First-principles data

| compound | space group | system | functional | remark | result |
|---|---|---|---|---|---|
| delta-SrSiO3 | - | point defect Al(Si), site 2i at 0.04 0.02 0.7, in the growth that favours it most | r²SCAN with HSE06 band edges | - | formation energy with the Fermi level at midgap 0.38 eV |
| HgTe0.114S0.886 | F-43m | random alloy | r²SCAN+rVV10 | - | average Hg–Te bond length 2.79 Å; average Hg–S bond length 2.56 Å |
| hexagonal La2O3 | P-3m1 | Zr on La's site next to a vacancy of La | PBE0 | the host may rearrange around Zr_La–v_La(-4); Zr_La–v_La(-4) may not be converged | (3−/4−) level relative to the valence band maximum 5.58 eV |
| Cu2Al3 | P-3m1, #164 | neutral point defect V(Al), site 2d at 1/3 2/3 0.65, Al-rich | r2SCAN meta-GGA | ends as Cu on Al's site beside a vacancy of Cu | defect formation energy 0.48 eV |
| BeCdSi2As4 | I-4, #82 | (100) surface, outermost layer 2 As, subsurface BeCdSi2, from the bulk band edges | r2SCAN meta-GGA | - | EA 3.73 eV |
| BaY4Si5O17 | P21/m | Zr on Y's site, site 4f at 0.35 0.66 0.02 | r²SCAN with HSE06 band edges | - | E_ZPL (hole capture, initial charge 0) 5.29 eV; reorganisation energy λ for hole capture by a centre of charge 0 1.28 eV; mean phonon energy ħω for hole capture at q = 0 75 meV; lower-bound estimate of the Huang–Rhys parameter S for hole trapping in charge state 0 17.1; classical nonradiative hole-trapping barrier (defect charge 0 before capture) 3.16 eV; emission peak energy for radiative hole capture in charge state 0 4.02 eV |
| Mg2V2O7 | P-1 | (001) surface, ending in O over O, Mg and V, from the bulk band edges | HSE06 hybrid DFT | - | ionization potential 8.28 eV |
| Cu0.333Ag2.667PSe4 | Pmn2_1, #31 | random alloy | HSE06 hybrid DFT | - | E_c(k ≈ (0, 0, 0.37)) − E_VBM 1.87 eV |